chd adsorbed on Ru(0001) precovered with 2.9 tmm per nm², 1.02 nm² cell, chd: 1,3-cyclohexadiene, tmm: trimethylenemethane; rev-vdW-DF2 (remark: this method missed its lab check on clean surfaces; it binds differently on the clean surface); adsorption energy relative to that on the clean surface (positive = destabilized) 2.08 eV